Computed values

At the strained cells' stresses (r2SCAN+rVV10) level, RbTlIn2Se4 [P4/nbm] (temperature: 600, bands: hse06, carriers: electrons, doping: 19) shows a longitudinal modulus used as AMSET input of 51 GPa.

According to strained cells' stresses (r2SCAN), CsSn3BiSb2 [Pnma] (temperature: 900, bands: hse06, carriers: electrons, doping: 19) has a longitudinal modulus used as AMSET input of 28 GPa.